Computed values

optB86b-vdW on r²SCAN geometries predicts that Hf on Sc's site in ScAl in Pm-3m (remark: not checked against measurements) has a solution energy (against bulk Hf and bulk Sc) of 0.53 eV.
DD-r²SCAN predicts that La at the Hf position (La_Hf) in ordered Hf₀.₅Zr₀.₅O₂ in Pc, No. 7 (net spin 3 μB at charge +2 and 2 μB at charge +1) (remark: the same atoms are lower as another defect; the spin is unsure; such values missed their lab check) has an effective phonon energy (charge +2, along the +2/+1 configuration coordinate) of 28 meV, a relaxation energy (charge +1, from the geometry of charge +2) of 1.31 eV, a Huang Rhys factor (charge +1, from the geometry of charge +2) of 38, an effective phonon energy (charge +1, along the +2/+1 configuration coordinate) of 30 meV and an emission width at 0 K (electron capture at charge +2) of 0.54 eV.
harmonic transition-state theory on rev-vdW-DF2 gives the reaction Si2H6* → 2 SiH3* on Si-terminated tetragonal MoSi2(112) precovered with 1.8 C6H6 per nm² (1.65 nm² cell) (remark: this method missed its lab check on clean surfaces' barriers) a log10 of the forward rate constant in s⁻¹ (200 °C) of 1.4, a log10 of the forward rate constant in s⁻¹ (300 °C) of 3.1, a log10 of the forward rate constant in s⁻¹ (400 °C) of 4.3 and a log10 of the reaction probability per collision from the gas (300 °C, if the layer doesn't block it) of -7.9.
LAK on r²SCAN geometries gives a Ga atom (bonded to 5 O at 1.85 to 1.99 Å) (the higher in coupling of 2 such) in a-Ga-Zn-O (cation ratio Ga:Zn = 5:1) (defect-free, quenched sample 6) (remark: such values missed their lab check; a learned potential made the glass) a quadrupole coupling C_Q of ⁷¹Ga of 8.8 MHz.
HSE06//r²SCAN+rVV10 predicts that the reaction HCl(g) → Cl(surface) + 1/2 H2(g) on Cl/Si₀.₅Ge₀.₅(100)-p(2×2) (buckled dimers) at 9.8 Cl nm⁻², from the clean surface (1.23 nm² cell) (remark: r2SCAN+rVV10 missed its lab check on metals; a rebuilt layer, which a real surface needn't reach; one random arrangement of the alloy) has a mean reaction energy (from zero up to this coverage) of -1.03 eV.
DFT (PBEsol) predicts that Gd-substituted polar orthorhombic HfO₂ with Gd on 12.5% of cation sites and 3.12% of the O sites vacant to compensate it (clamped to the polar phase's (111) plane at -2% biaxial strain, in its own lowest orientation, one quasi-random Hf28Gd4O62 cell) (remark: not checked against measurements) has a shortest edge of the pseudocubic cell of 5.051 Å, a middle edge of the pseudocubic cell of 5.088 Å and a longest edge of the pseudocubic cell of 5.203 Å.
r2SCAN meta-GGA predicts that a Ga atom (bonded to 4 O; 3.04 Å from the defect) at an O vacancy holding two H (charge +2; as one H on metal and a hydroxyl; the missing O was bonded to 1 In and 2 Ga; nearest metals Ga at 1.9 Å, In at 2.2 Å, Ga at 2.5 Å, Ga at 2.8 Å and Ga at 3.6 Å) in a-In-Ga-O (cation ratio In:Ga = 1:2) (remark: such values missed their lab check; a learned potential made the glass) has a quadrupole coupling C_Q of ⁷¹Ga of -16.1 MHz and a field-gradient asymmetry η of 0.29.
transition-state theory with Eckart tunneling on CCSD(T)//ωB97X-D3(BJ) predicts that the oxidative addition reaction CuI + H₂O → CuH(OH)I in the gas phase (remark: the same calculation in ωB97M-V missed its lab check on rates; a large T1 diagnostic; part of the path wasn't followed, so the barrier may be higher; needs a change of spin, so may be far slower; may be far slower at low pressure; a path in another spin may be far faster; its basis overbinds saddles with such heavy atoms, so the barrier is probably too low) has a log10 of the rate constant in cm³ molecule⁻¹ s⁻¹ (100 °C, triplet path, high-pressure limit) of -54.0, a log10 of the rate constant in cm³ molecule⁻¹ s⁻¹ (200 °C, triplet path, high-pressure limit) of -45.1, a log10 of the rate constant in cm³ molecule⁻¹ s⁻¹ (300 °C, triplet path, high-pressure limit) of -39.2 and a log10 of the rate constant in cm³ molecule⁻¹ s⁻¹ (400 °C, triplet path, high-pressure limit) of -35.0.